DFT results

1. gaseous LuMe3, name: trimethyllutetium: binary-encounter-Bethe (BEB) theory on Hartree-Fock orbitals with an ωB97M-V threshold (remark: not checked against measurements; Hartree-Fock's electronic state may differ from DFT's) Maxwellian-averaged ionization rate coefficient at an electron temperature of 2 eV 6.5e-16 m³/s, Maxwellian-averaged ionization rate coefficient at an electron temperature of 3 eV 4.3e-15 m³/s, Maxwellian-averaged ionization rate coefficient at an electron temperature of 5 eV 2.4e-14 m³/s, Maxwellian-averaged ionization rate coefficient at an electron temperature of 10 eV 1.1e-13 m³/s
2. gaseous GaH2(NH3), name: amminedihydridogallium: binary-encounter-Bethe (BEB) theory on Hartree-Fock orbitals with an ωB97M-V threshold (remark: not checked against measurements) Maxwellian-averaged ionization rate coefficient at an electron temperature of 2 eV 1e-15 m³/s, Maxwellian-averaged ionization rate coefficient at an electron temperature of 3 eV 4.5e-15 m³/s, Maxwellian-averaged ionization rate coefficient at an electron temperature of 5 eV 1.8e-14 m³/s, Maxwellian-averaged ionization rate coefficient at an electron temperature of 10 eV 6.8e-14 m³/s
3. gaseous ZnEt2(NCMe), name: (acetonitrile)diethylzinc: binary-encounter-Bethe (BEB) theory on Hartree-Fock orbitals with an ωB97M-V threshold (remark: not checked against measurements) Maxwellian-averaged ionization rate coefficient at an electron temperature of 2 eV 7.3e-16 m³/s, Maxwellian-averaged ionization rate coefficient at an electron temperature of 3 eV 4.9e-15 m³/s, Maxwellian-averaged ionization rate coefficient at an electron temperature of 5 eV 2.9e-14 m³/s, Maxwellian-averaged ionization rate coefficient at an electron temperature of 10 eV 1.4e-13 m³/s
4. gaseous RuH2(PF3)4, name: dihydridotetrakis(trifluorophosphine)ruthenium: binary-encounter-Bethe (BEB) theory on Hartree-Fock orbitals with an ωB97M-V threshold (remark: not checked against measurements; Hartree-Fock's electronic state may differ from DFT's) Maxwellian-averaged ionization rate coefficient at an electron temperature of 2 eV 2.2e-16 m³/s, Maxwellian-averaged ionization rate coefficient at an electron temperature of 3 eV 2.1e-15 m³/s, Maxwellian-averaged ionization rate coefficient at an electron temperature of 5 eV 1.6e-14 m³/s, Maxwellian-averaged ionization rate coefficient at an electron temperature of 10 eV 1.1e-13 m³/s
5. gaseous GeH2F2, name: difluorogermane: binary-encounter-Bethe (BEB) theory on Hartree-Fock orbitals with an ωB97M-V threshold (remark: not checked against measurements) Maxwellian-averaged ionization rate coefficient at an electron temperature of 2 eV 2.5e-17 m³/s, Maxwellian-averaged ionization rate coefficient at an electron temperature of 3 eV 3.4e-16 m³/s, Maxwellian-averaged ionization rate coefficient at an electron temperature of 5 eV 3.4e-15 m³/s, Maxwellian-averaged ionization rate coefficient at an electron temperature of 10 eV 2.5e-14 m³/s
6. gaseous ZrMe(OMe), name: methoxo(methyl)zirconium: binary-encounter-Bethe (BEB) theory on Hartree-Fock orbitals with an ωB97M-V threshold (remark: not checked against measurements; Hartree-Fock's electronic state may differ from DFT's; a ground state's spin is unsure) Maxwellian-averaged ionization rate coefficient at an electron temperature of 2 eV 1.7e-15 m³/s, Maxwellian-averaged ionization rate coefficient at an electron temperature of 3 eV 7.2e-15 m³/s, Maxwellian-averaged ionization rate coefficient at an electron temperature of 5 eV 2.9e-14 m³/s, Maxwellian-averaged ionization rate coefficient at an electron temperature of 10 eV 1.1e-13 m³/s
7. gaseous AlCp, name: (cyclopentadienyl)aluminium: binary-encounter-Bethe (BEB) theory on Hartree-Fock orbitals with an ωB97M-V threshold (remark: not checked against measurements) Maxwellian-averaged ionization rate coefficient at an electron temperature of 2 eV 1.1e-15 m³/s, Maxwellian-averaged ionization rate coefficient at an electron temperature of 3 eV 6.3e-15 m³/s, Maxwellian-averaged ionization rate coefficient at an electron temperature of 5 eV 3e-14 m³/s, Maxwellian-averaged ionization rate coefficient at an electron temperature of 10 eV 1.2e-13 m³/s
8. gaseous HfCpCl3, name: trichloro(cyclopentadienyl)hafnium: binary-encounter-Bethe (BEB) theory on Hartree-Fock orbitals with an ωB97M-V threshold (remark: not checked against measurements; Hartree-Fock's electronic state may differ from DFT's) Maxwellian-averaged ionization rate coefficient at an electron temperature of 2 eV 4.6e-16 m³/s, Maxwellian-averaged ionization rate coefficient at an electron temperature of 3 eV 4.1e-15 m³/s, Maxwellian-averaged ionization rate coefficient at an electron temperature of 5 eV 2.8e-14 m³/s, Maxwellian-averaged ionization rate coefficient at an electron temperature of 10 eV 1.5e-13 m³/s
9. gaseous LuBr2, name: lutetium dibromide: binary-encounter-Bethe (BEB) theory on Hartree-Fock orbitals with an ωB97M-V threshold (remark: not checked against measurements; Hartree-Fock's electronic state may differ from DFT's) Maxwellian-averaged ionization rate coefficient at an electron temperature of 2 eV 8.1e-16 m³/s, Maxwellian-averaged ionization rate coefficient at an electron temperature of 3 eV 4.8e-15 m³/s, Maxwellian-averaged ionization rate coefficient at an electron temperature of 5 eV 2.5e-14 m³/s, Maxwellian-averaged ionization rate coefficient at an electron temperature of 10 eV 1.1e-13 m³/s
10. gaseous Al(iPr)Cl, name: chloro(isopropyl)aluminium: binary-encounter-Bethe (BEB) theory on Hartree-Fock orbitals with an ωB97M-V threshold (remark: not checked against measurements) Maxwellian-averaged ionization rate coefficient at an electron temperature of 2 eV 6.7e-16 m³/s, Maxwellian-averaged ionization rate coefficient at an electron temperature of 3 eV 4.1e-15 m³/s, Maxwellian-averaged ionization rate coefficient at an electron temperature of 5 eV 2.3e-14 m³/s, Maxwellian-averaged ionization rate coefficient at an electron temperature of 10 eV 1.1e-13 m³/s
11. gaseous SiH3(Me-amd), name: (N,N'-dimethylacetamidinato)silane: binary-encounter-Bethe (BEB) theory on Hartree-Fock orbitals with an ωB97M-V threshold (remark: not checked against measurements) Maxwellian-averaged ionization rate coefficient at an electron temperature of 2 eV 5.1e-16 m³/s, Maxwellian-averaged ionization rate coefficient at an electron temperature of 3 eV 3.6e-15 m³/s, Maxwellian-averaged ionization rate coefficient at an electron temperature of 5 eV 2.3e-14 m³/s, Maxwellian-averaged ionization rate coefficient at an electron temperature of 10 eV 1.2e-13 m³/s
12. gaseous YH, name: yttrium monohydride: binary-encounter-Bethe (BEB) theory on Hartree-Fock orbitals with an ωB97M-V threshold (remark: not checked against measurements; Hartree-Fock's electronic state may differ from DFT's) Maxwellian-averaged ionization rate coefficient at an electron temperature of 2 eV 2.8e-15 m³/s, Maxwellian-averaged ionization rate coefficient at an electron temperature of 3 eV 1.1e-14 m³/s, Maxwellian-averaged ionization rate coefficient at an electron temperature of 5 eV 3.5e-14 m³/s, Maxwellian-averaged ionization rate coefficient at an electron temperature of 10 eV 9.9e-14 m³/s
13. gaseous CH3CHF, name: 1-fluoroethyl radical: binary-encounter-Bethe (BEB) theory on Hartree-Fock orbitals with an ωB97M-V threshold (remark: not checked against measurements) Maxwellian-averaged ionization rate coefficient at an electron temperature of 2 eV 1.5e-16 m³/s, Maxwellian-averaged ionization rate coefficient at an electron temperature of 3 eV 9.6e-16 m³/s, Maxwellian-averaged ionization rate coefficient at an electron temperature of 5 eV 5.9e-15 m³/s, Maxwellian-averaged ionization rate coefficient at an electron temperature of 10 eV 3.3e-14 m³/s
14. gaseous Ge(dmamp), name: (1-dimethylamino-2-methyl-2-propoxo)germanium: binary-encounter-Bethe (BEB) theory on Hartree-Fock orbitals with an ωB97M-V threshold (remark: not checked against measurements) Maxwellian-averaged ionization rate coefficient at an electron temperature of 2 eV 2.7e-15 m³/s, Maxwellian-averaged ionization rate coefficient at an electron temperature of 3 eV 1e-14 m³/s, Maxwellian-averaged ionization rate coefficient at an electron temperature of 5 eV 4.1e-14 m³/s, Maxwellian-averaged ionization rate coefficient at an electron temperature of 10 eV 1.7e-13 m³/s
15. gaseous Ge(SH)2, name: bis(sulfanyl)germanium: binary-encounter-Bethe (BEB) theory on Hartree-Fock orbitals with an ωB97M-V threshold (remark: not checked against measurements) Maxwellian-averaged ionization rate coefficient at an electron temperature of 2 eV 5.4e-16 m³/s, Maxwellian-averaged ionization rate coefficient at an electron temperature of 3 eV 3.9e-15 m³/s, Maxwellian-averaged ionization rate coefficient at an electron temperature of 5 eV 2.2e-14 m³/s, Maxwellian-averaged ionization rate coefficient at an electron temperature of 10 eV 9.9e-14 m³/s
16. gaseous TaHCl4, name: tetrachlorohydridotantalum: binary-encounter-Bethe (BEB) theory on Hartree-Fock orbitals with an ωB97M-V threshold (remark: not checked against measurements; Hartree-Fock's electronic state may differ from DFT's) Maxwellian-averaged ionization rate coefficient at an electron temperature of 2 eV 2e-16 m³/s, Maxwellian-averaged ionization rate coefficient at an electron temperature of 3 eV 2.2e-15 m³/s, Maxwellian-averaged ionization rate coefficient at an electron temperature of 5 eV 1.8e-14 m³/s, Maxwellian-averaged ionization rate coefficient at an electron temperature of 10 eV 1e-13 m³/s
17. gaseous TeH(NHMe), name: hydrido(methylamido)tellurium: binary-encounter-Bethe (BEB) theory on Hartree-Fock orbitals with an ωB97M-V threshold (remark: not checked against measurements) Maxwellian-averaged ionization rate coefficient at an electron temperature of 2 eV 6.3e-16 m³/s, Maxwellian-averaged ionization rate coefficient at an electron temperature of 3 eV 3.9e-15 m³/s, Maxwellian-averaged ionization rate coefficient at an electron temperature of 5 eV 2e-14 m³/s, Maxwellian-averaged ionization rate coefficient at an electron temperature of 10 eV 8.7e-14 m³/s
18. gaseous Ga(NMe2)3, name: tris(dimethylamido)gallium: binary-encounter-Bethe (BEB) theory on Hartree-Fock orbitals with an ωB97M-V threshold (remark: not checked against measurements) Maxwellian-averaged ionization rate coefficient at an electron temperature of 2 eV 1.1e-15 m³/s, Maxwellian-averaged ionization rate coefficient at an electron temperature of 3 eV 6.7e-15 m³/s, Maxwellian-averaged ionization rate coefficient at an electron temperature of 5 eV 3.7e-14 m³/s, Maxwellian-averaged ionization rate coefficient at an electron temperature of 10 eV 1.8e-13 m³/s
19. gaseous SiMe2(NiPr2), name: (diisopropylamido)dimethylsilicon: binary-encounter-Bethe (BEB) theory on Hartree-Fock orbitals with an ωB97M-V threshold (remark: not checked against measurements) Maxwellian-averaged ionization rate coefficient at an electron temperature of 2 eV 1.3e-15 m³/s, Maxwellian-averaged ionization rate coefficient at an electron temperature of 3 eV 6.8e-15 m³/s, Maxwellian-averaged ionization rate coefficient at an electron temperature of 5 eV 3.7e-14 m³/s, Maxwellian-averaged ionization rate coefficient at an electron temperature of 10 eV 1.9e-13 m³/s
20. gaseous SiF2(OiPr), name: difluoro(isopropoxo)silicon: binary-encounter-Bethe (BEB) theory on Hartree-Fock orbitals with an ωB97M-V threshold (remark: not checked against measurements) Maxwellian-averaged ionization rate coefficient at an electron temperature of 2 eV 1.6e-16 m³/s, Maxwellian-averaged ionization rate coefficient at an electron temperature of 3 eV 1.4e-15 m³/s, Maxwellian-averaged ionization rate coefficient at an electron temperature of 5 eV 1.1e-14 m³/s, Maxwellian-averaged ionization rate coefficient at an electron temperature of 10 eV 6.9e-14 m³/s
21. gaseous SiHEt, name: ethylhydridosilicon: binary-encounter-Bethe (BEB) theory on Hartree-Fock orbitals with an ωB97M-V threshold (remark: not checked against measurements) Maxwellian-averaged ionization rate coefficient at an electron temperature of 2 eV 5.6e-16 m³/s, Maxwellian-averaged ionization rate coefficient at an electron temperature of 3 eV 3.4e-15 m³/s, Maxwellian-averaged ionization rate coefficient at an electron temperature of 5 eV 1.8e-14 m³/s, Maxwellian-averaged ionization rate coefficient at an electron temperature of 10 eV 7.9e-14 m³/s
22. gaseous Hf(MeCp)2, name: bis(methylcyclopentadienyl)hafnium: binary-encounter-Bethe (BEB) theory on Hartree-Fock orbitals with an ωB97M-V threshold (remark: not checked against measurements; Hartree-Fock's electronic state may differ from DFT's; a ground state's spin is unsure) Maxwellian-averaged ionization rate coefficient at an electron temperature of 2 eV 4.3e-15 m³/s, Maxwellian-averaged ionization rate coefficient at an electron temperature of 3 eV 1.8e-14 m³/s, Maxwellian-averaged ionization rate coefficient at an electron temperature of 5 eV 7e-14 m³/s, Maxwellian-averaged ionization rate coefficient at an electron temperature of 10 eV 2.7e-13 m³/s
23. gaseous ZrFCl, name: chlorofluorozirconium: binary-encounter-Bethe (BEB) theory on Hartree-Fock orbitals with an ωB97M-V threshold (remark: not checked against measurements; its ionization threshold is unsure; Hartree-Fock's electronic state may differ from DFT's) Maxwellian-averaged ionization rate coefficient at an electron temperature of 2 eV 6.5e-16 m³/s, Maxwellian-averaged ionization rate coefficient at an electron temperature of 3 eV 3.5e-15 m³/s, Maxwellian-averaged ionization rate coefficient at an electron temperature of 5 eV 1.7e-14 m³/s, Maxwellian-averaged ionization rate coefficient at an electron temperature of 10 eV 7e-14 m³/s
24. gaseous HfCl4(OMe2), name: tetrachloro(dimethyl ether)hafnium: binary-encounter-Bethe (BEB) theory on Hartree-Fock orbitals with an ωB97M-V threshold (remark: not checked against measurements; Hartree-Fock's electronic state may differ from DFT's) Maxwellian-averaged ionization rate coefficient at an electron temperature of 2 eV 3.1e-16 m³/s, Maxwellian-averaged ionization rate coefficient at an electron temperature of 3 eV 3.3e-15 m³/s, Maxwellian-averaged ionization rate coefficient at an electron temperature of 5 eV 2.5e-14 m³/s, Maxwellian-averaged ionization rate coefficient at an electron temperature of 10 eV 1.4e-13 m³/s